Computed values

Within r²SCAN, Pt on C's site in C (Fd-3m) (charge +2) is found to have an onsite force constant Φii of the platinum atom along any direction of 48.4 eV/Å².

A platinum atom occupying a carbon lattice site in 4H-SiC (P63mc) (+2 charged defect on a quasi-cubic C site of the 4H lattice) was studied in r²SCAN, where its minimum principal value of the onsite force-constant tensor Φii of the platinum atom equals 20.9 eV/Å², its on-site force constant of Pt along the intermediate principal axis equals 20.9 eV/Å² and its on-site spring constant k_max of platinum in the direction of greatest stiffness equals 22.6 eV/Å².

A platinum atom occupying a germanium lattice site in zinc blende Ge0.5Si0.5 (ordered structure, neutral charge state) was studied in r²SCAN (remark: rough, as its electronic state depends on the k-points; rough, as an atom is too loosely held to be harmonic), where its minimum principal value of the onsite force-constant tensor Φii of the platinum atom equals 13.3 eV/Å², its on-site force constant of Pt along the intermediate principal axis equals 13.3 eV/Å² and its on-site spring constant k_max of platinum in the direction of greatest stiffness equals 18.7 eV/Å².